First-principles data

compound  system  theory  remark  result
amorphous SiO2 with 4.1 OH per 100 Å² of surface  reaction O-H* + MoO2Cl2 → O-MoO2Cl* + HCl at a full inhibitor layer of trimethoxy(phenyl)silane (bound by SiPh(OMe)3 + H* → SiC8H11O2* + CH4O; 2.1 per nm²), less one molecule per cell,, 10 Pa gas pressure, 1.45 nm² cell  transition-state theory on r2SCAN+rVV10  not checked against measurements; one patch of a glass that a learned potential made; the reference layer relaxed to a lower form; the slab has a lower form; with estimated vibrations  Arrhenius activation energy at 400 °C, relative to the adsorbed state 0.79 eV; log10 of the prefactor of the reaction from the adsorbed state in s⁻¹ at 400 °C 13.2; common logarithm of the forward reaction rate coefficient (per second, from the adsorbed state) at 400 °C 7.3; decadic logarithm of the reverse reaction rate constant, k in s⁻¹, at 400 °C 10.9; Arrhenius-form activation energy for release of the gaseous product from the surface at 400 °C 0.38 eV; log10(ν_des / s⁻¹) of the gaseous product at 400 °C 15.5
a-Si3N4 with 4.3 NH2/nm² and 4.3 NH/nm²  reaction N-H* + hexyne → N-(hexyne·H)* (hexyne = 3-hexyne), 10 Pa gas pressure, 1.16 nm² cell  transition-state theory on rev-vdW-DF2//r2SCAN+rVV10  this method missed its lab check on sticking probabilities; its edge-sharing tetrahedra may be unusually reactive; one patch of a glass that a learned potential made; the slab has a lower form  Arrhenius activation energy at 250 °C, relative to the adsorbed state 1.77 eV; common logarithm of the forward reaction rate coefficient (per second, from the adsorbed state) at 250 °C -6.0; decadic logarithm of the reverse reaction rate constant, k in s⁻¹, at 250 °C -11.1; log10 of the fraction of impinging molecules that react at 250 °C -17.2
bare Ru(0001)  reaction Ta(NMe2)5 → C10H29N5Ta* + H* (by C-H scission; Ta(NMe2)5 = pentakis(dimethylamido)tantalum) at a full inhibitor layer of aniline (bound by aniline → C6H6N* + ½ H2; 1.9 per nm²), 1.57 nm² cell, gas at 10 Pa  transition-state theory on rev-vdW-DF2//r2SCAN+rVV10  not checked against measurements; with estimated vibrations  Arrhenius activation energy at 250 °C, relative to the adsorbed state 0.53 eV; common logarithm of the forward reaction rate coefficient (per second, from the adsorbed state) at 250 °C 4.4; log10 of the fraction of impinging molecules that react at 250 °C -7.5
amorphous Al2O3 with 7.2 OH per 100 Å² of surface  reaction Ru(chd)(CO)3 → Ru(chd)(CO)2* + CO (Ru(chd)(CO)3 = tricarbonyl(1,3-cyclohexadiene)ruthenium), 10 Pa gas pressure, 1.11 nm² cell  transition-state theory on optB88-vdW//r2SCAN+rVV10  r2SCAN+rVV10 missed its lab check on sticking probabilities; one patch of a glass that a learned potential made; other bonds change too; the slab has a lower form  Arrhenius activation energy at 250 °C, relative to the adsorbed state 1.44 eV; common logarithm of the forward reaction rate coefficient (per second, from the adsorbed state) at 250 °C -0.4; decadic logarithm of the reverse reaction rate constant, k in s⁻¹, at 250 °C 7.4; log10 of the fraction of impinging molecules that react at 250 °C -9.4
amorphous HfO2 with 6.7 OH per 100 Å² of surface  reaction Hf(NEtMe)4 → HfC12H32N4(H)* (in which the surface's O-H bond parts, with what it took from the surface in brackets; Hf(NEtMe)4 = tetrakis(ethylmethylamido)hafnium) at a full inhibitor layer of butanethiol (bound by BuSH + OH* → C4H9S* + H2O; 3.3 per nm²), 10 Pa gas pressure, 1.19 nm² cell  transition-state theory on rev-vdW-DF2//r2SCAN+rVV10  not checked against measurements; from a constrained structure, not a true saddle; one patch of a glass that a learned potential made; the top may be a constrained point on the way into the layer; with estimated vibrations  Arrhenius activation energy at 250 °C, relative to the adsorbed state 0.72 eV; common logarithm of the forward reaction rate coefficient (per second, from the adsorbed state) at 250 °C 2.4; decadic logarithm of the reverse reaction rate constant, k in s⁻¹, at 250 °C 2.0; log10 of the forward turnover frequency in s⁻¹ at 250 °C, neglecting the reverse reaction -7.6
bare molybdenum(110)  reaction MoOF4 → MoOF3* + F* at a full inhibitor layer of bis(dimethylamino)dimethylsilane (bound by SiMe2(NMe2)2 → SiC6H17N2* + ½ H2; 2.0 per nm²), less one molecule per cell,, 10 Pa gas pressure, 1.54 nm² cell  transition-state theory on r2SCAN+rVV10  not checked against measurements; with estimated vibrations  Arrhenius activation energy at 400 °C, relative to the adsorbed state 0.22 eV; log10 of the prefactor of the reaction from the adsorbed state in s⁻¹ at 400 °C 13.2; common logarithm of the forward reaction rate coefficient (per second, from the adsorbed state) at 400 °C 11.6; decadic logarithm of the reverse reaction rate constant, k in s⁻¹, at 400 °C 10.3; log10 of the forward turnover frequency in s⁻¹ at 400 °C, neglecting the reverse reaction 4.2
bare W(110)  reaction Hf(OtBu)4 → C16H35HfO4* + H* (by C-H scission; Hf(OtBu)4 = tetrakis(tert-butoxo)hafnium) at a full inhibitor layer of (dimethylamino)trimethylsilane (bound by SiMe3(NMe2) → SiC5H14N* + ½ H2; 2.0 per nm²), less one molecule per cell,, 1.48 nm² cell, gas at 10 Pa  transition-state theory on rev-vdW-DF2//r2SCAN+rVV10  not checked against measurements; with estimated vibrations  Arrhenius activation energy at 250 °C, relative to the adsorbed state 0.43 eV; common logarithm of the forward reaction rate coefficient (per second, from the adsorbed state) at 250 °C 5.6; decadic logarithm of the reverse reaction rate constant, k in s⁻¹, at 250 °C 4.2; log10 of the fraction of impinging molecules that react at 250 °C -5.4